First-principles data

compound & symmetry & case & theory & result \\
\hline
cubic NTi$_3$Zr & Pm$\bar{3}$m, cubic & - & r2SCAN & density of states N(E) averaged over approximately E$_F$ ± 0.4 eV 0.922 states/eV per atom \\
ScHfAg & Pnma & - & LDA & density of states N(E) averaged over approximately E$_F$ ± 0.4 eV 1.030 states/eV per atom \\
cubic AlTi$_7$ & Fm$\bar{3}$m, cubic & - & PBEsol & density of states N(E) averaged over approximately E$_F$ ± 0.4 eV 1.465 states/eV per atom \\
rhombohedral AlGa$_3$NP$_3$ & R3m, rhombohedral & neutral vacancy on the P sublattice (site 3 of 3), 32-atom cell & r2SCAN & density of states N(E) averaged over approximately E$_F$ ± 0.4 eV 0.099 states/eV per atom \\
TaW7 & P-4m2 & neutral W vacancy (site 1 of 3), 32-atom cell & r2SCAN & density of states N(E) averaged over approximately E$_F$ ± 0.4 eV 0.600 states/eV per atom \\
TiVSn2S8 & C2/m & neutral V interstitial, 24-atom cell & HSE06 & density of states N(E) averaged over approximately E$_F$ ± 0.4 eV 0.026 states/eV per atom; spin polarization near the Fermi level 55.69 %; M$_{tot}$ per cell 7 μ_B; maximum local spin moment 2.549 μ_B \\
Mg3RhAg & C2/c & Cd substituting for Mg (next to 2 Ag, 9 Mg and 3 Rh), 1 in 18 & rev-vdW-DF2 & density of states N(E) averaged over approximately E$_F$ ± 0.4 eV 0.406 states/eV per atom \\
tetragonal AgHfZn & I4mm, tetragonal & - & SCAN+rVV10 & density of states N(E) averaged over approximately E$_F$ ± 0.4 eV 0.688 states/eV per atom \\
hP12-WB2 & P63/mmc & Bi substituting for W, 1 in 16 & r²SCAN+SOC & density of states N(E) averaged over approximately E$_F$ ± 0.4 eV 0.274 states/eV per atom \\
cubic Rh$_7$Ru & Fm$\bar{3}$m, cubic & neutral Ru on the Rh site (next to 12 Rh), 32-atom cell & HSE06 & density of states N(E) averaged over approximately E$_F$ ± 0.4 eV 0.928 states/eV per atom \\
monoclinic C$_7$Hf$_5$Ti$_2$ & C2/m, monoclinic & neutral vacancy on the C sublattice (site 4 of 4), 42-atom cell & HSE06 & density of states N(E) averaged over approximately E$_F$ ± 0.4 eV 0.118 states/eV per atom \\
orthorhombic Au$_5$Ni$_3$ & Cmmm, orthorhombic & - & r2SCAN & density of states N(E) averaged over approximately E$_F$ ± 0.4 eV 0.904 states/eV per atom; spin polarization near the Fermi level -62.22 %; maximum local spin moment 0.754 μ_B \\
cubic Ge$_6$Ni$_7$Ti$_4$ & Im$\bar{3}$m, cubic & substitutional Mn on the Ni site (6-fold site), 1 in 14 & r2SCAN & density of states N(E) averaged over approximately E$_F$ ± 0.4 eV 0.782 states/eV per atom \\
rhombohedral Mo$_3$Ta$_2$ & R$\bar{3}$m, rhombohedral & - & PBEsol & density of states N(E) averaged over approximately E$_F$ ± 0.4 eV 0.502 states/eV per atom \\
Co2FeSi & Fm-3m & Sn substituting for Fe, 25% Sn & TASK & density of states N(E) averaged over approximately E$_F$ ± 0.4 eV 0.191 states/eV per atom; spin polarization near the Fermi level 45.90 %; M$_{tot}$ per cell 20 μ_B; maximum local spin moment 3.208 μ_B \\
tetragonal MoTi$_2$Zr & P4/mmm, tetragonal & substitutional W on the Ti site, 1 in 16 & r²SCAN+D3(BJ) & density of states N(E) averaged over approximately E$_F$ ± 0.4 eV 1.272 states/eV per atom \\